Computed values

crystal, space group, case, theory, remark, result
Fe adatom on Co(0001), -, -, r2SCAN+rVV10, this method missed its lab check on metal adatoms, adsorption energy from the free atom (negative if bound) -4.087 eV
"three-coordinated Si dangling-bond site (neighbours: two Si, one O) near the interface of La-doped HfO2/SiO2 on a Si(001) substrate", -, "0.5 Å deep in Si, interface 1, top SiO2/Si(001) interface", TASK, one site in one model; shallow levels aren't counted, stable charge with the Fermi level at the VBM of Si 0.00 e; stable charge with the Fermi level at the CBM of Si -1 e
the reaction Si3H8* + F* → SiH3SiH2SiH2* + HF* on Si-terminated C49-TiSi2(021) (axes a < c < b), -, -, r2SCAN+rVV10//rev-vdW-DF2, "the same calculation in rev-vdW-DF2 missed its lab check; an adsorbate has partly split; the surface itself rearranges; a lower path, on which other bonds change too, may exist; a much lower path may exist", activation barrier from the separately adsorbed reactants 2.51 eV
TiN, Fm-3m, "randomly placed Cl atoms on N sites, 12.0 per 100 lattice sites, or 24% of the N sites", GGA-PBEsol, -, density 5.14 g/cm³; volume change from the perfect crystal with as many sites (uncertain by 0.5 points or more) 15.9 %
MoHO2I(ads) → MoO2I(ads) + H(ads) on the Mo(110) surface, -, -, optB88-vdW//rev-vdW-DF2, the same calculation in rev-vdW-DF2 missed its lab check, activation barrier from the adsorbed reactant 0.38 eV
"freestanding (100)-oriented HfO2 thin film 6 cation layers thick, cut from the ferroelectric orthorhombic Pca2_1 phase", -, "c as the polar axis, uptake of 1 HF per surface in a 25 Å² cell", r2SCAN+rVV10, not checked against measurements; sensitive to the arrangement of H; the k-mesh can miss a band edge, ionisation energy (mean of both faces) 8.00 eV; electron affinity (mean of both faces) 3.05 eV; calculated band gap (counting any surface states) 4.94 eV
theta-Al2O3, C2/m, "Na migration by the interstitial mechanism, path: the lowest for long-range travel along one line, charge +1", HSE, a rival form or path lies close; not checked against measurements, lowest principal value of the saddle's elastic dipole less the ground state's orientation average (positive if it expands the crystal) -1.2 eV; middle principal value of the saddle's elastic dipole less the ground state's orientation average (positive if it expands the crystal) 2.7 eV; highest principal value of the saddle's elastic dipole less the ground state's orientation average (positive if it expands the crystal) 3.5 eV
gas-phase reaction HfCpCl3 + C6H5OH → Hf(OC6H5)Cl3 + CpH, -, "second reactant: a molecular model of a phenolic hydroxyl; surface modeled: an oxidised carbon mask, or a resist", transition-state theory with Eckart tunneling on ωB97M-V//ωB97X-D3(BJ), not checked against measurements, "log10 of the reaction probability per collision (100 °C, high-pressure limit) -17.1; log10 of the reaction probability per collision (200 °C, high-pressure limit) -15.0; log10 of the reaction probability per collision (300 °C, high-pressure limit) -13.6; log10 of the reaction probability per collision (400 °C, high-pressure limit) -12.5"
planar-constrained hexagonal h-GaN with 16.7% of the cations replaced by Gd, -, "fully relaxed Ga40Gd8N48 supercell, one special quasi-random structure", HSE06 on r2SCAN+rVV10 geometries, not checked against measurements, energy relative to the wurtzite phase 377.5 meV per formula unit
aqueous [Zn(C6H4N3)(H2O)5]⁺, -, "octahedral, singlet, ligand bound by 1 ring N; ligand, in any protonation state: benzotriazole", B3LYP-D4/C-PCM with 12 explicit outer waters, -, mean bond length from Zn to the ligand's ring N 2.156 Å; mean bond length from Zn to water 2.157 Å; number of hydrogen bonds donated to the outer waters 10; number of hydrogen bonds accepted from the outer waters 7
iron substituting for gallium near the interface of amorphous Al2O3 on amorphous InGaZnO4, -, 2.3 Å into the a-InGaZnO4 from interface 1, TASK, one site in one model; one charge is only metastable; the glass itself may hold the carrier; the same calculation in HSE06 missed its lab check, transition level above valence band of amorphous InGaZnO4 (+2/+1) -0.46 eV
"freestanding ZrO2 membrane with (001) faces and 4 cation layers, derived from the monoclinic P21/c polymorph", -, each face losing 2 O per 27 Å² and gaining 2 F for every O lost, r2SCAN+rVV10, not checked against measurements, "surface energy (mean of both faces, relative to the crystal and free HF and H2O at 0 K) -0.98 J/m²; energy relative to the bulk monoclinic (P21/c) phase and free HF and H2O at 0 K -409.2 meV per cation; energy change from the bare film (per O replaced by 2 F, taking up HF and giving off H2O, negative if favorable) -2.320 eV; magnitude of the difference between its faces' vacuum levels 0.01 eV; change in ionisation energy from the bare film (from the bulk band edge, mean of both faces) 1.71 eV"
substitutional P on the Al site at the Σ5 (310)[001] symmetric tilt grain boundary in L1₂-ordered Al3Sc, -, 1 solute atom per 1.06 nm², RPBE, not checked against measurements, Rice-Wang change in the work of separation per solute atom (negative if embrittling) (solute at its most stable site on either fracture surface) -0.63 eV
free-standing (0001) film of 4 cation layers cut from layered hexagonal (P63/mmc) AlN, -, "clean slab, indexed to a 3.3 × 3.3 × 4.1 Å bulk cell", r2SCAN+rVV10, not checked against measurements; the k-mesh can miss a band edge, "electron affinity (from the bulk band edge, mean of both faces) 0.95 eV"
the aqueous cleavage of the Ge-O bond of GeCl3-OGeH3 (a cluster model of GeO2) by OH⁻, -, "3 further explicit waters, etchant at 1 mol/L, associative path", ωB97M-V/SMD//B3LYP-D4, this method missed its lab check, "Gibbs energy barrier at 25 °C (largest rise from the reactants or any minimum reached first) 48.7 kJ/mol; log10 of the Eyring rate per bond in s⁻¹ (25 °C, 1 mol/L of etchant) 4.3"
ferroelectric orthorhombic (Pca2_1) ZrO2 with 3.12% uncompensated oxygen vacancies (per O site), -, "zero external stress, Zr32O62 periodic cell, one domain, index 1 for the long axis and 3 for the polar axis, pointing along P relative to fluorite", GGA-PBEsol, not checked against measurements, piezoelectric constant e33 -1.91 C/m²; piezoelectric constant e31 -1.37 C/m²; piezoelectric constant e32 -1.72 C/m²; piezoelectric constant e15 -0.23 C/m²; piezoelectric constant e24 0.76 C/m²